First-principles data

According to DFT-r2SCAN, H in an interstitial position in Ni<sub>3</sub>Si (space group Pm-3m) (most stable site, H next to 6 Ni) has a shortest H-Ni interatomic distance of 1.76 Å and a distance between the H atom and the closest Ni site of the perfect lattice of 1.73 Å.
At the DFT-r2SCAN level, H bound to the Si vacancy in NiSi (space group Pnma) (H next to 3 Ni) shows a shortest H-Ni interatomic distance of 1.64 Å and a distance from H to the nearest ideal Si lattice site (vacant) of 1.06 Å.
According to DFT-r2SCAN, H in an interstitial position in Ni<sub>2</sub>Si (space group Pnma) (another low site, H next to 3 Ni and 2 Si, 1.58 Å from the nearest ideal Ni site) has a shortest H-Ni interatomic distance of 1.69 Å and a shortest H-Si interatomic distance of 1.83 Å.